First-principles data

formula & space group & case & theory & remark & result \\
\hline
Si0.5Ge0.5(100)-(2×1) slab with every dimer atom bonded to a single Cl & - & etch step (*Si)SiCl3 + *Ge-Cl → *Si-*Ge + SiCl4(g), where the two that stay were already bonded before the step (SiCl4 leaving, with a neighbour's Cl; once the site has reacted with 2 HCl), in-plane supercell area: 1.22 nm2 & HSE06-D3(BJ)//r2SCAN+rVV10 & r2SCAN+rVV10 missed its lab check on barriers; includes the strain of a crowded layer; one random arrangement of the alloy & kinetic barrier 1.32 eV; reverse barrier from the adsorbed products 0.94 eV \\
gas-phase reaction TaCl5(PMe3) → TaCl5 + PMe3 & - & - & ωB97M(2)//PBE0-D3(BJ) & not checked against measurements & DH_298 (bond dissociation enthalpy) 137.4 kJ mol⁻¹ \\
the gas-phase dissociation MnO(OH)2 → Mn(OH)2 + O & - & - & r2SCAN-D4//ωB97X-D3(BJ) & not checked against measurements; the double hybrid and the other functionals disagree & BDE(0 K) 3.97 eV \\
Al3Li & Pm-3m & 0.2 atomic percent excess aluminum & RPBE + dilute-defect thermodynamics & the same calculation in r2SCAN missed its lab check on diffusion in compounds & Ea,eff(V_Al, 300 °C), formation plus migration 1.51 eV; Q_eff (300 °C, Al antisite-vacancy pair, formation + migration) 1.82 eV; Q_eff (300 °C, Li antisite-vacancy pair, formation + migration) 1.79 eV; effective activation energy for divacancy-mediated diffusion at 300 °C (formation + migration) 1.83 eV; total effective activation energy Q for diffusion by Al_i at 300 °C, sum of interstitial formation and migration terms 2.24 eV; total effective activation energy Q for diffusion by Li_i at 300 °C, sum of interstitial formation and migration terms 2.24 eV \\
amorphous InGaZnO4 & - & O atom (bonded to 1 In, 1 Ga and 1 Zn; 2.53 Å from the defect) at interstitial H (charge -1; as a hydroxyl; nearest metals Ga at 2.4 Å, Ga at 2.4 Å, Zn at 2.6 Å, Zn at 3.1 Å and Zn at 3.1 Å) & r2SCAN meta-GGA & such values missed their lab check; a learned potential made the glass; metals trap two of the electrons, and in HSE06 such forms are almost never as stable as charge +1; includes a lasting rearrangement of the glass & ¹⁷O quadrupole coupling constant (C_Q) 5.09 MHz; quadrupolar asymmetry parameter ηQ 0.38 \\
adsorbed TaH(CH3)3Cl + adsorbed H → adsorbed Ta(CH3)3Cl + adsorbed H2 on Al-terminated Al3Ta(110) & - & - & RPBE//rev-vdW-DF2 & this method puts whole depositions too far uphill & reaction energy with each species adsorbed separately -0.14 eV \\
gas-phase dissociative ionization e⁻ + MoO2Cl(OMe) → MoO2Cl + OCH3⁺ (rearranged) + 2 e⁻ & - & - & PBE0-D3(BJ)//ωB97X-D3(BJ) & not checked against measurements & thermochemical reaction threshold ΔE(0 K) 11.42 eV \\
amorphous Si3N4 slab terminated by NH2 (4.3 nm⁻²) and NH (4.3 nm⁻²) & - & O atom (bonded to Ru, and to N of the surface) of intact adsorbed RuO4, 0.86 nm⁻² coverage & r2SCAN ΔSCF on r2SCAN+rVV10 geometries & not checked against measurements; one small patch, and a learned potential made the glass; the surface is metastable, as it has a lower form; a bond of the surface opens; less sure, as electrons probably drifted into a level that the hole pulls down & O 1s binding energy shift relative to O bonded to Ru in gas-phase RuO4 -3.17 eV; final-state contribution to the O 1s core-level shift relative to O bonded to Ru in gas-phase RuO4 -1.56 eV \\
gas-phase reaction Mg(dmae)2 → Mg(dmae) + dmae & - & dmae: 2-dimethylaminoethoxo & a collision-limit estimate on ωB97M-V//PBE0-D3(BJ) & not checked against measurements & log₁₀ of the upper-bound high-pressure-limit rate coefficient in s⁻¹ at 200 °C -33.3; log₁₀ of the upper-bound high-pressure-limit rate coefficient in s⁻¹ at 300 °C -23.7; log₁₀ of the upper-bound high-pressure-limit rate coefficient in s⁻¹ at 400 °C -17.0 \\
t-phase Hf0.5Zr0.5O2 (P42/nmc) with 6.25% Sc (cation-site basis) and 1.56% compensating O vacancies (O-site basis) & - & εxx = εyy = +1% referred to the polar phase's (111) plane, this phase's own lowest-energy orientation, one SQS realization, Hf15Zr15Sc2O63 & DFT (PBEsol) & not checked against measurements; the tetragonal cell is distorted, and is tetragonal only on average & one third of the trace of the optical dielectric tensor 5.29 \\
N_O defect in a-In-Ga-Zn-O with a cation ratio of In:Ga:Zn = 1:1:4 & - & EF = EC, μ = ½E(N2) and ½E(O2), site with original d(O–Ga) = 1.83 Å, d(O–Zn) = 1.98 Å, d(O–In) = 2.05 Å & HISS & a learned potential made the glass; not checked against measurements, and a related check on crystals missed; a single hole may be bound too weakly; one site in one model & E_f (q = 0) 4.87 eV \\
aqueous conversion of [Hf(C6H5O7)(OH)3]²⁻ (distorted octahedral, singlet, ligand bound by 1 alcohol OH and 2 carboxyl O, protonated at coordinated alcohol O) to [Hf(C6H5O7)(OH)3(H2O)]²⁻ (octahedral, singlet, ligand bound by 1 alcohol O and 1 carboxyl O, protonated at carboxyl O) & - & balanced by liquid water; ligand, in any protonation state: citrate & PBE0-D3(BJ)/SMD//B3LYP-D4 with no outer waters & not checked against measurements & ΔG° at 25 °C 28.0 kJ mol⁻¹ \\
TiF2* dissociation to TiF* and F* on C54-phase TiSi2(131) with mixed Si/Ti termination (indexed with a < b < c) & - & - & harmonic transition-state theory on rev-vdW-DF2 & this method missed its lab check on barriers; the saddle has no imaginary mode on a rigid slab; the surface itself rearranges & lg(k_fwd/s⁻¹) at 200 °C 0.2; lg(k_fwd/s⁻¹) at 300 °C 2.4; lg(k_fwd/s⁻¹) at 400 °C 3.9; log10 of the reverse rate coefficient in s⁻¹ per surface site at 300 °C, for unit coverages of the reacting species 10.2 \\
splitting of a free VOF molecule into neutral VF and O fragments & - & - & r2SCAN-D4//ωB97X-D3(BJ) & not checked against measurements & BDE(0 K) 6.45 eV \\
the gas-phase dissociative ionization e⁻ + ZnCl2(py) → ZnCl2⁺ + pyridine + 2 e⁻ & - & py: pyridine & B2GP-PLYP-D3(BJ)//ωB97X-D3(BJ) & not checked against measurements & thermochemical reaction threshold ΔE(0 K) 12.86 eV \\
gas-phase DI channel e⁻ + CH2=NH → 2e⁻ + H2CN + H⁺ & - & parent molecule: methanimine & ωB97M-V//ωB97X-D3(BJ) & - & thermochemical reaction threshold ΔE(0 K) 17.15 eV \\
a free-standing (-111) film of 6 cation layers cut from monoclinic (P21/c) HfO2 & - & bare, doped with 1 Ba for Hf and 1 O vacancy per 44 Å² cell, dopants in the outermost cation layer & r2SCAN+rVV10 & not checked against measurements & solution energy (taking up rock-salt BaO and giving off monoclinic HfO2) -1.147 eV per Ba; ΔE_vac(doped) − ΔE_vac(undoped) with ΔE_vac taken as dopant-side face minus far face -1.91 eV \\
substitutional Cl at the S site in a freestanding 2H-MoS2 monolayer under a tensile biaxial strain of 4% & - & - & rev-vdW-DF2 & depends on the cell's size; a carrier spreads over the cell; such values missed their lab check & (0/1+) defect level above the top of the valence band 0.50 eV; (0/1+) defect level below the bottom of the conduction band 0.40 eV; (+1/0) charge transition level relative to the vacuum level -5.44 eV \\
gaseous CoCl2(NMe3)⁺ & - & quintet, in loosely held pieces, cation of: dichloro(trimethylamine)cobalt & B2GP-PLYP-D3(BJ)//ωB97X-D3(BJ) & the triplet is spin-contaminated, so the true gap may differ much; a ground state's spin is unsure & spin-state splitting E_triplet − E_quintet (no ZPE) 0.49 eV \\
a shorted capacitor of polar (Pca21) Hf0.5Zr0.5O2 (001) between W(110) electrodes & - & 8 cation planes thick, ordered alloy, bcc W strained to fit the film, abrupt single-domain model, polarization counted from cubic fluorite, with 1 O removed for each outermost cation at its top interface, polarized away from the top interface, planes counted from the interface that the polarization points away from & r2SCAN+rVV10 & not checked against measurements & DOS at the Fermi level in cation layer 1 0.33 per eV per cation; DOS at the Fermi level in cation layer 2 0.014 per eV per cation; DOS at the Fermi level in cation layer 3 0.0011 per eV per cation; DOS at the Fermi level in cation layer 4 9.6e-05 per eV per cation; DOS at the Fermi level in cation layer 5 5.1e-05 per eV per cation; DOS at the Fermi level in cation layer 6 0.00051 per eV per cation \\
cleavage of the Ge–Si bond by HF in water for the Ge(OH)3-SiH3 cluster model of SiGe & - & associative attack at 1 molar etchant, with 3 more water molecules included explicitly & r2SCAN-D4/SMD//B3LYP-D4 & this method missed its lab check; ωB97M-V's barriers for Ge and SiGe are far above those from measured etch rates & Gibbs free energy barrier at 25 °C (largest rise from the reactants or any preceding minimum) 158.6 kJ mol⁻¹; log10 of the Eyring rate constant per bond (s⁻¹) at 25 °C and 1 M etchant -15.0 \\
one V atom on free-standing pristine monolayer GaSe & - & where it lands & r2SCAN+rVV10 & - & QTAIM charge of V 0.61 e; Hirshfeld moment on V 3.83 Bohr magnetons; net spin magnetization 5 Bohr magnetons; d_min(V–Se) 2.60 Å; d_min(V–Ga) 2.81 Å \\
substitutional W at the Se site in a freestanding 2H-WSe2 monolayer under a tensile biaxial strain of 2% & - & - & HSE06 hybrid DFT & not checked against measurements & formation energy when neutral (from bcc W and solid Se) 6.32 eV; formation energy of the neutral defect under W-rich conditions 5.36 eV; formation energy of the neutral defect under Se-rich conditions 8.22 eV \\
gas-phase dissociative ionization e⁻ + SiHEt3 → SiHEt2⁺ + C2H5 + 2 e⁻ & - & - & PBE0-D3(BJ)//ωB97X-D3(BJ) & not checked against measurements & thermochemical reaction threshold ΔE(0 K) 10.05 eV \\